1. Sc2MoAl2Ga in C2/m, shear strain of +5.4% between the [010] and [100] directions: AM05 density of states within about 0.2 eV of the Fermi level 0.776 states/eV per atom
2. Nb2IrPt5 in I4/mmm, -2% axial strain in the [100] direction: BEEF-vdW volume 15.9 Å³ per atom